First-principles data

NiTh6Cl15 (Im-3m) by r²SCAN+rVV10 -> mean Bader charge (Ni) -2.40 e, mean Bader charge (Th) 2.18 e, mean Bader charge (Cl) -0.71 e
Ba6PtP (C2/m) by r²SCAN+rVV10 -> mean Bader charge (Ba) 0.64 e, mean Bader charge (Pt) -1.92 e, mean Bader charge (P) -1.95 e
LaFePoO6 (P-31c) by r²SCAN+U -> mean Bader charge (La) 2.31 e, mean Bader charge (Fe) 1.94 e, mean Bader charge (Po) 3.01 e, mean Bader charge (O) -1.21 e
Ba3Au2Al3 (Cmcm) by DFT-r2SCAN -> mean Bader charge (Ba) 1.14 e, mean Bader charge (Au) -2.38 e, mean Bader charge (Al) 0.45 e
YUPt6 (P4/mmm) by DFT-r2SCAN -> mean Bader charge (Y) 1.81 e, mean Bader charge (U) 1.80 e, mean Bader charge (Pt) -0.60 e
CsCaRhF6 (Imma) by DFT-r2SCAN -> mean Bader charge (Cs) 0.95 e, mean Bader charge (Ca) 1.68 e, mean Bader charge (Rh) 1.69 e, mean Bader charge (F) -0.72 e
Sc8Fe2Pd (C2/m) by DFT-r2SCAN -> mean Bader charge (Sc) 1.13 e, mean Bader charge (Fe) -3.07 e, mean Bader charge (Pd) -2.92 e
NaTl2PaS4 (P2/m) by r²SCAN+rVV10 -> mean Bader charge (Na) 0.86 e, mean Bader charge (Tl) 0.61 e, mean Bader charge (Pa) 2.31 e, mean Bader charge (S) -1.10 e
Sr2CaAu6 (P6/mmm) by DFT-r2SCAN -> mean Bader charge (Sr) 1.46 e, mean Bader charge (Ca) 1.49 e, mean Bader charge (Au) -0.73 e
Mg30CoSnO32 (P4/mmm) by r²SCAN+U -> mean Bader charge (Mg) 1.74 e, mean Bader charge (Co) 1.30 e, mean Bader charge (Sn) 1.38 e, mean Bader charge (O) -1.72 e
LaPt7Sb2P2 (I4/mmm) by DFT-r2SCAN -> mean Bader charge (La) 1.56 e, mean Bader charge (Pt) -0.50 e, mean Bader charge (Sb) 0.64 e, mean Bader charge (P) 0.34 e
NiCuZn (Imm2) by DFT-r2SCAN -> mean Bader charge (Ni) -0.18 e, mean Bader charge (Cu) -0.05 e, mean Bader charge (Zn) 0.24 e
MgFeB4 (Pbam) by DFT-r2SCAN -> mean Bader charge (Mg) 1.72 e, mean Bader charge (Fe) 0.49 e, mean Bader charge (B) -0.55 e
FePd2Se2 (Ibam) by DFT-r2SCAN -> mean Bader charge (Fe) 0.65 e, mean Bader charge (Pd) 0.07 e, mean Bader charge (Se) -0.40 e
C16H12N2O (P21) by r²SCAN+rVV10 -> mean Bader charge (C) 0.12 e, mean Bader charge (H) 0.06 e, mean Bader charge (O) -1.19 e, mean Bader charge (N) -0.74 e
W2Mo5 (R-3m) by DFT-r2SCAN -> mean Bader charge (W) -0.18 e, mean Bader charge (Mo) 0.07 e
AgAsP2Se6 (R-3) by r²SCAN+rVV10 -> mean Bader charge (Ag) 0.37 e, mean Bader charge (As) 0.66 e, mean Bader charge (P) 0.41 e, mean Bader charge (Se) -0.31 e
Sc3PtGa2AlGe2 (Amm2) by DFT-r2SCAN -> mean Bader charge (Sc) 1.51 e, mean Bader charge (Pt) -2.53 e, mean Bader charge (Ga) -0.02 e, mean Bader charge (Al) 1.70 e, mean Bader charge (Ge) -1.83 e
RuPd3As2 (Ibam) by DFT-r2SCAN -> mean Bader charge (Ru) -0.02 e, mean Bader charge (Pd) -0.04 e, mean Bader charge (As) 0.07 e
La8Ga2Bi (C2/m) by DFT-r2SCAN -> mean Bader charge (La) 0.61 e, mean Bader charge (Ga) -1.63 e, mean Bader charge (Bi) -1.59 e
Ba2BiSbSe5 (Cmc21) by r²SCAN+rVV10 -> mean Bader charge (Ba) 1.46 e, mean Bader charge (Bi) 1.14 e, mean Bader charge (Sb) 0.94 e, mean Bader charge (Se) -1.00 e
LiScGe (P-62m) by DFT-r2SCAN -> mean Bader charge (Li) 0.83 e, mean Bader charge (Sc) 1.52 e, mean Bader charge (Ge) -2.35 e
Sr2Pd3PtSi4 (P-4m2) by DFT-r2SCAN -> mean Bader charge (Sr) 1.39 e, mean Bader charge (Pd) -0.96 e, mean Bader charge (Pt) -1.34 e, mean Bader charge (Si) 0.36 e
ordered Sr0.5Ca0.5Pt (P-6m2) by DFT-r2SCAN -> mean Bader charge (Sr) 1.34 e, mean Bader charge (Ca) 1.39 e, mean Bader charge (Pt) -1.37 e